Simulation summary

Within r²SCAN, Ni6GeAs (P4/mmm) is found to have a field gradient Vzz (Ge) of -0.54 ×10²¹ V/m², a field gradient's asymmetry (Ge) of 0.00, a quadrupole coupling size (Ge) of 2.57 MHz, a highest NQR line (Ge) of 0.428 MHz, a field gradient Vzz (As) of 1.06 ×10²¹ V/m² and a field gradient's asymmetry (As) of 0.00.